DFT results

Task: estimate the r²SCAN+U result for Sr16Sc7ZrW8O48 (P1).
Answer: density 6.44 g/cc and signed distance to the hull of all other phases (positive above) 5 meV per atom